Q: What does DFT (r2SCAN) give for Po2O3(SO4) (Pmn21)?
A: The volume is 14.0 Å³/atom.

Q: What does DFT (r2SCAN) give for LuYPd2 (Fm-3m)?
A: The energy of formation is -0.91 eV/atom.

Q: What does DFT (r2SCAN) give for β-beryllium?
A: The density is 1.92 g/cm³, the energy above competing phases is 99 meV/atom, the cohesive energy is 3.70 eV/atom and the states at Fermi level is 0.11 per eV per atom.
Measurements on it find a density of 1.806 g/cm³ (bcc, 1523 K). Measurements on Be (P63/mmc) find a cohesive energy of 321.3 kJ/mol.

Q: What does DFT (r2SCAN) give for Ge in Si(001) at +2% strain under Br at Δμ = −0.31 eV?
A: The surface energy is 0.613 J/m², the distance to a phase boundary is 0.77 eV and the segregation energy is -0.0324 eV.

Q: What does PBEsol give for HfO2: polar orthorhombic HfO2 with 1 N, 1 Zr and 1 H added, and 1 Hf and 1 O removed, structure f69aa9?
A: The energy from the start is -0.34 eV.

Task: estimate the DFT (r2SCAN) result for NaYO2 (sodium yttrium oxide) (R-3m).
Answer: energy above competing phases 10 meV/atom

Q: What does r2SCAN+rVV10 give for Ag2PbO2 (silver plumbite) (C2/c)?
A: The net moment is 0.00 μB/atom.

Task: estimate the DFT (r2SCAN) result for TlPbLaF6 (Imm2).
Answer: net moment 0.00 μB/atom